DFT results

CaMnO3 [Pnma] by r²SCAN+U -> computed EP at the smallest direct gap 0.00 eV, computed offset of the absorption edge above Eg 0.09 eV, optical anisotropy Δn (589 nm) 0.124, real part of the complex refractive index at 589 nm 3.37
Ca₂Hf₅O₁₂ [C2] by r2SCAN -> computed EP at the smallest direct gap 0.01 eV
RbTe2O6 [R-3m], gap: HSE06, wavelength: 589, thickness: 500 by r2SCAN -> computed EP at the smallest direct gap 2.96 eV
rutile O₂Ti [P4₂/mnm] by r2SCAN -> computed EP at the smallest direct gap 0.00 eV